| formula | system | functional | remark | result |
|---|---|---|---|---|
| gaseous TiCp2Cl2 | name: dichlorobis(cyclopentadienyl)titanium | ωB97M-V//ωB97X-D3(BJ) | - | change in the cation's energy on relaxing from the neutral's geometry -0.21 eV; change in the anion's energy on relaxing from the neutral's geometry -0.39 eV |
| gaseous AsH2Br | name: bromoarsine | ωB97M-V//ωB97X-D3(BJ) | - | change in the cation's energy on relaxing from the neutral's geometry -0.32 eV |
| gaseous CH2Cl2 | name: dichloromethane | ωB97M-V//ωB97X-D3(BJ) | - | change in the cation's energy on relaxing from the neutral's geometry -0.36 eV |
| gaseous TiCl3(acac) | name: (acetylacetonato)trichlorotitanium | ωB97M-V//ωB97X-D3(BJ) | - | change in the cation's energy on relaxing from the neutral's geometry -0.56 eV; change in the anion's energy on relaxing from the neutral's geometry -0.53 eV |
| gaseous RhH(PF3)2 | name: hydridobis(trifluorophosphine)rhodium | ωB97M-V//ωB97X-D3(BJ) | - | change in the cation's energy on relaxing from the neutral's geometry -0.95 eV; change in the anion's energy on relaxing from the neutral's geometry -0.52 eV |
| gaseous VF5 | name: vanadium pentafluoride | ωB97M-V//ωB97X-D3(BJ) | - | change in the cation's energy on relaxing from the neutral's geometry -1.94 eV; change in the anion's energy on relaxing from the neutral's geometry -0.56 eV |
| gaseous SbF5 | name: antimony pentafluoride | ωB97M-V//ωB97X-D3(BJ) | - | change in the cation's energy on relaxing from the neutral's geometry -1.44 eV; change in the anion's energy on relaxing from the neutral's geometry -1.47 eV |
| gaseous CuH(dmap) | name: (1-dimethylamino-2-propoxo)hydridocopper | ωB97M-V//ωB97X-D3(BJ) | - | change in the cation's energy on relaxing from the neutral's geometry (the cation is rearranged) -3.38 eV; change in the anion's energy on relaxing from the neutral's geometry -0.45 eV |
| gaseous CFClBrI | name: bromochlorofluoroiodomethane | ωB97M-V//ωB97X-D3(BJ) | - | change in the cation's energy on relaxing from the neutral's geometry -0.29 eV; change in the anion's energy on relaxing from the neutral's geometry -1.04 eV |
| gaseous CuH(vtms) | name: hydrido(vinyltrimethylsilane)copper | ωB97M-V//ωB97X-D3(BJ) | - | change in the cation's energy on relaxing from the neutral's geometry (the cation is rearranged) -0.89 eV |
| gaseous GeH3Br | name: bromogermane | ωB97M-V//ωB97X-D3(BJ) | - | change in the cation's energy on relaxing from the neutral's geometry -0.28 eV |
| gaseous PdCp(OH) | name: (cyclopentadienyl)(hydroxo)palladium | ωB97M-V//ωB97X-D3(BJ) | a ground state's spin is unsure | change in the cation's energy on relaxing from the neutral's geometry -0.40 eV; change in the anion's energy on relaxing from the neutral's geometry -0.50 eV |
| gaseous tBuF | name: tert-butyl fluoride | ωB97M-V//ωB97X-D3(BJ) | - | change in the cation's energy on relaxing from the neutral's geometry -0.97 eV |
| gaseous SiMe | name: methylsilicon | ωB97M-V//ωB97X-D3(BJ) | - | change in the cation's energy on relaxing from the neutral's geometry -0.09 eV; change in the anion's energy on relaxing from the neutral's geometry -0.08 eV |
| gaseous AsCl2(SMe) | name: dichloro(methanethiolato)arsine | ωB97M-V//ωB97X-D3(BJ) | - | change in the cation's energy on relaxing from the neutral's geometry -0.38 eV; change in the anion's energy on relaxing from the neutral's geometry -1.47 eV |
| gaseous TaF(OH) | name: fluoro(hydroxo)tantalum | ωB97M-V//ωB97X-D3(BJ) | a ground state's spin is unsure | change in the cation's energy on relaxing from the neutral's geometry -0.42 eV; change in the anion's energy on relaxing from the neutral's geometry 0.00 eV |
| gaseous ZrF3Cl | name: chlorotrifluorozirconium | ωB97M-V//ωB97X-D3(BJ) | - | change in the cation's energy on relaxing from the neutral's geometry -0.68 eV |
| gaseous Ru(PhEt)(C4H6) | name: (butadiene)(ethylbenzene)ruthenium | ωB97M-V//ωB97X-D3(BJ) | - | change in the cation's energy on relaxing from the neutral's geometry -0.61 eV |
| gaseous AlMe(SMe) | name: (methanethiolato)(methyl)aluminium | ωB97M-V//ωB97X-D3(BJ) | - | change in the cation's energy on relaxing from the neutral's geometry -0.84 eV; change in the anion's energy on relaxing from the neutral's geometry -0.38 eV |
| gaseous TiCl(OH)2 | name: chlorodihydroxotitanium | ωB97M-V//ωB97X-D3(BJ) | - | change in the cation's energy on relaxing from the neutral's geometry -0.34 eV |
| gaseous MoO2(Me-amd) | name: (N,N'-dimethylacetamidinato)dioxomolybdenum | ωB97M-V//ωB97X-D3(BJ) | - | change in the cation's energy on relaxing from the neutral's geometry -0.43 eV; change in the anion's energy on relaxing from the neutral's geometry -0.35 eV |
| gaseous NHBr | name: bromohydridonitrogen | ωB97M-V//ωB97X-D3(BJ) | a ground state's spin is unsure | change in the cation's energy on relaxing from the neutral's geometry -0.29 eV |
| gaseous AlHEt | name: ethylhydridoaluminium | ωB97M-V//ωB97X-D3(BJ) | - | change in the cation's energy on relaxing from the neutral's geometry -0.82 eV; change in the anion's energy on relaxing from the neutral's geometry -0.30 eV |
| gaseous Bi(SH) | name: (sulfanyl)bismuth | ωB97M-V//ωB97X-D3(BJ) | - | change in the cation's energy on relaxing from the neutral's geometry -0.07 eV; change in the anion's energy on relaxing from the neutral's geometry -0.06 eV |